First-principles data

KMgScN2 [P-4m2, #115] was studied in AM05, where its elastic stiffness c13 equals 11.05 GPa, its elastic stiffness c33 equals 72.75 GPa, its elastic stiffness c44 equals 4.05 GPa and its ν (Hill average) equals 0.303.

Within r2SCAN, Sc2AlN3 [I-4m2, #119] is found to have a calculated energy band gap of 2.5 eV.

Within PBE, GaIn3O6 [R3] is found to have a conduction-band effective mass of 0.15 m_0.

A 2D sheet of Ge5SiP6 was studied in PBEsol, where its calculated energy band gap equals 1.6 eV.

Within PET-OMAD-S (machine-learned potential), TaPtSe4 [P2/m] (remark: doubtful: it includes the strain energy of another functional's geometry) is found to have a ΔHf of -0.5 eV atom⁻¹.

Within PET-OMAD-S+D3(BJ) (machine-learned potential), Hf2ZrTiO8 [Pm, #6] (-3.6% uniaxial strain along [001]) is found to have an E_strained − E_unstrained of 4.782 meV atom⁻¹ and an axial stress under uniaxial loading (tensile positive) of -3.476 GPa.

Hf4Al2CN [P-3m1, #164] was studied in PET-MAD-S 1.6 (machine-learned potential), where its ΔHf equals -1.0 eV atom⁻¹.

stishovite (SiO2) [P42/mnm] (+2.4% uniaxial strain along [110], other dimensions held) was studied in PBE, where its static dielectric constant equals 14. In experiments on unstrained SiO2 (phase not stated), the static permittivity is 3.9.

LaSi2TaO8 [I-4m2, #119] was studied in r2SCAN, where its lowest zone-center optical phonon frequency (negative if imaginary) equals 95.85 1/cm.

Within PBE+D3(BJ), InBSb2 [R3, #146] is found to have a ΔHf of 0.4 eV atom⁻¹.

Within PBE, V10NiSnSb4 [I422, #97] is found to have a lattice constant a of 10.09 angstrom and a unit cell dimension c of 4.980 angstrom.

PtNiGeSi [Pm, #6] (+2.4% biaxial strain in the (001) plane, other dimensions held) was studied in AM05, where its calculated energy band gap equals 0.0 eV.

ilmenite-type ZnGeO3 [R-3, #148] was studied in rigid-ion Morse (force field), where its K0 equals 192 GPa.

ilmenite-type MnSnO3 [R-3, #148] was studied in MS2 (remark: doubtful: it includes the strain energy of another functional's geometry), where its ΔHf equals -1.8 eV atom⁻¹.

CuCo2CrO4 [C2/m, #12] (-1% biaxial strain in the (001) plane) was studied in LDA, where its average DOS within approximately ±0.2 eV of the Fermi level equals 0.279 states/eV per atom, its spin polarisation in the vicinity of the Fermi level equals 11.33 % and its maximum atom-resolved spin moment equals 3.351 Bohr magnetons.

Within rVV10, CoSnH3 [Cmcm] (at 4 GPa) is found to have an average DOS within approximately ±0.2 eV of the Fermi level of 0.386 states/eV per atom.

AuAsP2O7 [C2, #5] was studied in SevenNet-l3i5+D3(BJ) (machine-learned potential), where its ΔHf equals -1.5 eV atom⁻¹.

Within LDA, AlGa2P3 [Cc, #9] is found to have a mean atomic volume of 20 Å³ per atom.

Within PET-OMat-S (machine-learned potential), CrMoN2 [P-3m1] (remark: without LO-TO splitting) is found to have a top zone-centre optical mode of 599 1/cm.

Within r2SCAN, ordered Sc0.5Al0.5N [R-3m, #166] is found to have a mean atomic volume of 10 Å³ per atom.

Within rVV10, a sheet of VSe2 is found to have an average DOS within approximately ±0.2 eV of the Fermi level of 0.513 states/eV per atom, a spin polarisation in the vicinity of the Fermi level of 3.70 % and a maximum atom-resolved spin moment of 0.859 Bohr magnetons.

Within PET-MAD-S 1.6 (machine-learned potential), SrZnF4 [Cmc21, #36] is found to have a VRH shear modulus G of 28.38 GPa, a VRH Young's modulus of 75.25 GPa, a ν (Hill average) of 0.326, a longitudinal acoustic velocity (polycrystalline average) of 4.866 km/s, a transverse elastic wave velocity in the polycrystal of 2.474 km/s and a Debye temperature (elastic) of 345.2 K.

PbAl2S4 [Cccm, #66] (-2% biaxial strain in the (001) plane) was studied in PBEsol (remark: doubtful), where its directionally averaged hole effective mass (harmonic mean) equals 0.915 m_0.

Ba3HfO5 [I4/mcm] was studied in SevenNet-l3i5 (machine-learned potential), where its K0 equals 57 GPa.

CrN [I4/mmm, #139] was studied in HSE06, where its maximum atom-resolved spin moment equals 2.695 Bohr magnetons. In the lab, CrN (phase not stated) shows an ordered moment of 2.36 μB (for Cr, 4.2 K, low-temperature distorted phase, neutron diffraction).

1T-NbTe2 [P-3m1, #164] (+1.12% shear strain between [1-100] and [0001]) was studied in PBE+D3(BJ), where its mean distance to the closest neighbouring atom equals 2.788 angstrom, its smallest first-neighbour distance of tellurium equals 2.788 angstrom and its longest Te–neighbour distance in the first coordination sphere equals 2.792 angstrom.

Fe4Co3Ni [Pmm2] (+2% biaxial strain in the (010) plane, other dimensions held) was studied in PBE, where its calculated energy band gap equals 0.0 eV.

W2TiReS8 [P3m1, #156] (-1% uniaxial strain along [11-20]) was studied in PBEsol (remark: doubtful), where its average DOS within approximately ±0.4 eV of the Fermi level equals 0.310 states/eV per atom and its maximum atom-resolved spin moment equals 0.000 Bohr magnetons.

Within WC, BiFeO3 [R3c, #161] (remark: not the ground state) is found to have a net spin moment of 0.7 μB per atom. As measured, BiFeO3 (perovskite) has a saturation moment per atom of 0.01 μB (in a saturating field, 5 K, weak ferromagnetism of canted antiferromagnet, epitaxial film, SQUID magnetometry).

Within PBEsol, Ga3P2As [P3m1, #156] (at 8 GPa) (remark: without LO-TO splitting) is found to have a top zone-centre optical mode of 403 1/cm.

CoNi3Si8 [Cmmm, #65] (+1% biaxial strain in the (001) plane) was studied in PBE, where its mean atomic volume equals 13 Å³ per atom.

Within PBE, rhombohedral perovskite CsGeCl3 (-1.5% biaxial strain in the (0001) plane) is found to have a lattice strain Δd/d0 of the (0001) planes of 1.759 %.